Computed values

Sc2Zr (Cmcm)
functional: r²SCAN
ρ: 4.14 g/cc
signed distance to the hull of all other phases (positive above): 24 meV atom⁻¹
crystal binding energy relative to isolated atoms: 4.56 eV per atom
density of states at the Fermi energy: 1.23 per eV per atom

IrTa9Sb2 (No. 115)
functional: r2SCAN+rVV10
shear modulus μ: 103 GPa
Young's modulus E: 267 GPa

MnNi2F6 (No. 136)
functional: r2SCAN+U
net spin moment: 0.0 μB per atom

NiZnCu2O4 (No. 91)
functional: r2SCAN+U
formation energy from the elements: -1.1 eV per atom

Ta3Rh5BiSm4Na3O24 (No. 11)
functional: HSE
remark: 4f levels left out
theoretical direct band gap: 2.24 eV

SnGeSe4 (P4122), temperature: 900, bands: hse06, carriers: holes, doping: 19
functional: AMSET without the carriers' screening of phonons (r2SCAN's bands fitted to HSE06's, with spin-orbit coupling)
p-type carrier mobility at 900 K computed with AMSET: 3 cm²/Vs
μ_h (AMSET, 900 K, second-best axis): 3 cm²/Vs
ratio of POP to total scattering rate for holes in the pristine crystal at T = 900 K: 90 %
inverse hole lifetime due to polar phonons in the impurity-free crystal at 900 K: 337.4 per ps
hole drift mobility μ computed using AMSET at a carrier density of 10¹⁹ cm⁻³ and 900 K: 3 cm²/Vs
hole conductivity σ_p from AMSET (10¹⁹ holes/cm³, 900 K): 29 S/cm

Be2CuBS4 (No. 31)
functional: r²SCAN
atomic volume: 14 Å3/atom

PtZrGe (No. 216)
functional: r²SCAN
formation energy from the elements: -1.1 eV per atom

Mo8ZrO26 (No. 2)
functional: rev-vdW-DF2
atomic volume: 14 Å3/atom

AgAuI2 (Cc)
functional: r²SCAN
formation energy from the elements: -0.2 eV per atom

Be3SiAs2Te2 (P-4m2)
functional: r2SCAN+rVV10
B_0: 73 GPa

TiAg2O3 (No. 2), temperature: 300
functional: Boltzmann equation in r2SCAN+U
r2SCAN+U direction-averaged lattice thermal conductivity κ_L at 300 K: 0.85 W/(m K)
lowest directional κ_L at 300 K (r2SCAN+U, phonon BTE): 0.62 W/(m K)
ratio of maximum to minimum directional lattice thermal conductivity at 300 K from the Boltzmann transport equation with r2SCAN+U: 1.73
average phonon linewidth-to-frequency ratio at 300 K from the Boltzmann transport equation with r2SCAN+U: 7.97 %
κ_C/(κ_P + κ_C) at T = 300 K (r2SCAN+U phonon BTE): 58.52 %

HBO2(150) surface (No. 9)
functional: r²SCAN
γ_surf: 0.4 J/m^2

SnMg2As2 (No. 164)
functional: HSE06 with spin-orbit coupling
ΔE_g (smallest vertical gap minus band gap, HSE06 with SOC): 0.00 eV
SOC-induced band gap narrowing (HSE06): 0.04 eV

InBa11Sb2As7 (No. 45)
functional: r2SCAN+rVV10
cutoff MFP giving half of the total lattice thermal conductivity at 300 K by the BTE with the r2SCAN meta-GGA: 24.0 nm
τ_4ph⁻¹/τ_tot⁻¹ for heat-carrying modes (r2SCAN-BTE, T = 300 K): 12.0 %

AuCl (No. 138)
functional: r²SCAN
net spin moment: 0.0 μB per atom

TaTe5 (No. 63)
functional: rev-vdW-DF2
net spin moment: 0.0 μB per atom

Ti4Ta3C4N3 (R-3m)
functional: r²SCAN
shear modulus μ: 211 GPa
Young's modulus E: 514 GPa

Po2Te3 (No. 152)
functional: GGA-PBEsol
theoretical electronic band gap: 0.0 eV

CaFe2O4-type Ga2CaO4, wavelength: 193, thickness: 2000, diameter: 80, bias: 5, gap: HSE06, bands: semilocal
functional: a photodiode's simulation (drift-diffusion, with HSE06's gap and AMSET on r2SCAN's bands)
photodiode cut-off frequency: 7.92 GHz
QE at 193 nm: 100 %
efficiency-bandwidth product: 7.92 GHz
saturation current density J_sat: 1133.9 A/cm²

TiMn2O6 (No. 162)
functional: r²SCAN
ρ: 4.10 g/cc
crystal binding energy relative to isolated atoms: 5.45 eV per atom

MgNiMnF6 (P21/c)
functional: r2SCAN+U
formation energy from the elements: -3.0 eV per atom

Ti2Ba2GeO8 (No. 35)
functional: r²SCAN
theoretical electronic band gap: 4.3 eV

zinc-blende InP
functional: r2SCANh
theoretical electronic band gap: 1.5 eV
experiment: band gap = 1.35 eV (sphalerite, at Γ)